DFT results

[PET-OMat-S (machine-learned potential)] Fe6AlGa in Pmmn, 2 + 2 superlattice: bulk modulus = 118 GPa